[DFT-PBEsol] HfGeSi₄N₈ [No. 6] (remark: doubtful: the cell and its end members may not have kept one structure): energy relative to the composition-weighted average of GeSi₂N₄ and HfSi₂N₄ in their Pm forms = 21.05 meV per atom